First-principles data

At the hybrid DFT (HSE06) level, the V_O + 2H defect close to the orthorhombic Hf$_{0.5}$Zr$_{0.5}$O$_2$(100)/amorphous SiO$_2$ interface (1.8 Å into the orthorhombic Hf0.5Zr0.5O2 from interface 1) (remark: one site in one model; the defect moves or rebonds away from this site; the passivant doesn't stay bonded at the defect; not checked against measurements) shows a passivation energy ΔE$_{pass}$ relative to gas-phase H$_2$ (negative = exothermic), E$_F$ at midgap of orthorhombic Hf$_{0.5}$Zr$_{0.5}$O$_2$ of -0.17 eV. At the rev-vdW-DF2 level, a layer of atomic N on the Mo(100) surface (10.1 N atoms/nm²) (remark: this method missed its lab check on pure metals) shows an average N adsorption energy referenced to gaseous NH$_3$ less 3/2 H$_2$, negative if exothermic of -1.22 eV. According to r2SCAN+rVV10, the reaction O-SiH2(NEt2)* + OH → O-SiH(NEt2)(OH)* + H (ligand's substitution by a radical; following O-H* + SiH2(NEt2)2 → O-SiH2(NEt2)* + HNEt2; the grafted Si is bonded to one O of the surface) on α-cristobalite SiO2(101) with 4.9 single silanols per nm² (1.63 nm² cell) has a ZPE(separated products) − ZPE(separated reactants) of -0.06 eV. At the rev-vdW-DF2 level, SiH$_3$N(CH$_3$)$_2$* dissociation into SiH$_2$N(CH$_3$)$_2$* and H* on the Si-terminated (112) surface of tetragonal WSi$_2$ with 12.9 preadsorbed O atoms per nm² (1.24 nm² cell) (remark: this method missed its lab check on clean surfaces' barriers; the surface itself rearranges; may include a further rebuilding of the surface) shows a reaction barrier measured from the adsorbed reactant of 1.30 eV and a change in apparent activation energy relative to the clean surface, both measured from the gas phase of 0.79 eV. According to LAK on r2SCAN geometries, Zn2SnO4 (P4122) with Al on 12.5% of the Zn sites (3.1×10²¹ cm⁻³) (periodic array of neutral dopants, site beside 6 O, at the undoped r2SCAN lattice, no spin-orbit coupling) (remark: the same calculation in HSE06 missed its lab check) has a conductivity effective mass along c (pristine host, rigid-band model, same electron density) of 0.566 m0 and a m$_{opt}$,⊥c (undoped host, RBA, matched electron concentration) of 0.579 m0. At the ωB97X-D3(BJ) level, the pre-reaction complex of the gas-phase protolysis HfCl$_4$ + CH$_3$CH(CH$_3$)OH → Hf(CH$_3$CH(CH$_3$)O)Cl$_3$ + HCl (singlet) shows a Hf–Cl distance (bond broken in the reaction) of 2.37 Å, a Mayer bond order of the Hf–Cl bond broken in the reaction of 1.00, a H–O distance (bond broken in the reaction) of 0.97 Å, a Mayer bond order of the H–O bond broken in the reaction of 0.94, a separation of the hafnium and oxygen atoms between which the reaction forms a bond of 2.27 Å and a Hf–O Mayer BO (bond made in the reaction) of 0.35. At the DFT (LDA) level, a TiO$_2$/HfO$_2$ superlattice (anatase structure, (100) orientation) (2 and 2 cation planes in turn, stress-free, space group Pmna, the ideal anatase cell's axes, single domain at 0 K and fixed strain) (remark: the same calculation in r2SCAN+rVV10 missed its lab check; functionals give different space groups) shows a minimum eigenvalue of the total (electronic + ionic) dielectric tensor of 20.4, an intermediate principal static dielectric constant of 23.7 and a max. principal static k-value of 81.6. According to harmonic transition-state theory on RPBE//rev-vdW-DF2, the reaction AlH3F* → AlH3* + F* on Al-terminated D023-ZrAl3(110) has a log10 k$_{fwd}$ (s⁻¹) at 200 °C of 12.2, a log10 k$_{fwd}$ (s⁻¹) at 300 °C of 12.3, a log10 k$_{fwd}$ (s⁻¹) at 400 °C of 12.4 and a base-10 logarithm of the per-site reverse rate constant in s⁻¹ at 300 °C and unit coverages of 9.6. According to ωB97X-D3(BJ), gaseous SiH(N(CH3)2)2(SCH3) has a permanent dipole moment of 1.46 D. At the r2SCAN+rVV10 level, the reaction S(g) → S(surface) on initially bare Ge(100), with buckled dimers (p(2×2)), after adsorbing 0.8 S per nm² (1.28 nm² cell) (remark: this method missed its lab check on metals) shows a ΔE$_r$ averaged over coverage from 0 to this value of -4.07 eV. According to DFT (r2SCAN), a threefold-coordinated Si with two O and one Si neighbours and an unpaired dangling bond, near the SiO$_2$/Si(111) interface (1.4 Å into the amorphous SiO2 from interface 1, total charge 0, reaction: Si• + NH3 → Si-NH2 + H) (remark: one path at one site in one model; the bonds that change differ from those named; the released atom ends up bonded, not free; only one step of a longer route, starting from an intermediate; not checked against measurements) has a transition-state energy relative to the isolated neutral dangling bond and gas-phase NH$_3$ of -0.54 eV. According to hybrid DFT (HSE06), the point defect $\mathrm{Be_{Al}}$ in ordered In$_{0.125}$Al$_{0.875}$N (Cm, No. 8) (an ordered alloy, on the 4b site with 4 N neighbours at a mean 1.89 Å) (remark: the host's gap may be too narrow; not checked against measurements) has a donor level (+1/0) above E$_v$ of 0.12 eV and a donor level (+1/0) below E$_c$ of 4.42 eV.